DFT results

InGa$_{2}$AlO$_{6}$ [R3] / r²SCAN / hole effective mass m$_{h}$* harmonically averaged over directions 1.686 m_e
WMoN [P2/m] / WC / mean atomic volume 12.0 Å³/atom
Sr2NbTiO6 [P4/mmm], -1.5% biaxial strain in the (001) plane, other dimensions held / GGA-PBEsol / mean density of states in a window of roughly ±0.2 eV centred on E$_{F}$ 0.181 states/eV per atom / strain energy 8.784 meV per atom / mean in-plane stress σ$_{∥}$ (positive = tensile) -7.649 GPa
RuTe$_{2}$ [Pa$\bar{3}$] / PET-OMat-S (machine-learned potential) / longitudinal wave velocity of the polycrystalline aggregate 4.920 km/s / aggregate shear-wave velocity V$_{S}$ 2.927 km/s / elastic-constant Debye temperature T$_{D}$ 342.2 K
NiCuBC [Amm2] / GGA-PBEsol / mean atomic volume 8.3 Å³/atom
BaAlGe [P-6m2], +2.25% biaxial strain in the (0001) plane, other dimensions held / GGA-PBE (remark: without LO-TO splitting) / top zone-centre optical mode 297 cm^-1
ZrSiO4 [P-421m] / LAK / E$_{form}$ -3.12 eV/atom; vs observed: ZrSiO4 (zircon, I41/amd): formation enthalpy -2034.2 kJ/mol (298 K)
Ba$_{2}$LaCu$_{3}$O$_{7}$ [Pmmm], at 2.5 GPa / PET-OMAD-S (machine-learned potential) / mean atomic volume 13.3 Å³/atom